1. monoclinic hafnia (P2₁/c, no. 14), complex formed by W replacing Hf and Y replacing Hf, net charge -1, spin quantum number 1, approx. C1 local symmetry: DD-PBE0 on HSE06 geometries total net spin on hafnium atoms 0.07 electrons, total net spin on oxygen atoms 0.44 electrons, total net spin on tungsten atoms 1.49 electrons, total net spin on yttrium atoms 0.00 electrons